DFT results

Ni2AsBr (P-4m2) by MACE-MPA-0 (machine-learned potential) -> elastic constant C44 7.62 GPa, Poisson's ratio (Hill average) 0.365, longitudinal speed of sound in a polycrystal 3.302 km/s, transverse speed of sound in a polycrystal 1.522 km/s, elastic Debye temperature 191.3 K
germanium(II) sulfide, 2D form, +0.75% biaxial strain in its plane by DFT (PBE) -> ionization energy 5.16 eV